Computed values

Formula & Symmetry & Case & Theory & a [Å] & Lattice parameter c [Å] & Mass density [g/cc] & ⟨d_NN⟩ [Å] & Minimum distance from Ga to its nearest neighbors [Å] & Longest Ga–neighbour distance in the first coordination sphere [Å] \\
\hline
GaAl5P6 & P31m & +0.5% uniaxial strain parallel to [11-20] & DFT-PBEsol & 6.680 & 6.332 & 2.641 & 2.365 & 2.361 & 2.366 \\